Computed values

[r2SCAN+rVV10] a shorted capacitor of polar (Pca21) Hf0.5Zr0.5O2 (001) between N-ended TiN(111) electrodes, 8 cation planes thick, ordered alloy, rock-salt TiN strained to fit the film, abrupt single-domain model, polarization counted from cubic fluorite, with 1/2 O added for each outermost cation at its top interface (remark: not checked against measurements; an electrode reconstructed; such voltages were far off in lab checks, mostly with the wrong sign): built-in bias Vbi (TE minus BE electron barrier, D = 0) = -0.34 V